Computed values

| compound | system | functional | remark | ¹⁷O NMR quadrupolar coupling parameter C_Q [MHz] | EFG tensor asymmetry |
|---|---|---|---|---|---|
| amorphous InGaZnO4 | O atom (bonded to 1 In, 1 Ga and 1 Zn; 2.77 Å from the defect) at an O vacancy (charge +2; the missing O was bonded to 2 In and 1 Ga; nearest metals Ga at 2.4 Å, In at 2.5 Å, In at 2.5 Å, Ga at 3.0 Å and Zn at 3.1 Å) | r2SCAN | such values missed their lab check; a learned potential made the glass | -3.90 | 0.85 |